Q: What does DD-r2SCAN give for a strontium dopant on a hafnium site in monoclinic HfO$_2$ (total magnetization (μB): 0 for q = 0, 1 for q = -1, metastable minimum for q = -1) (remark: one charge is never the lowest (negative U); such values missed their lab check)?
A: The vertical emission energy if radiative (electron capture at charge 0) is 0.31 eV.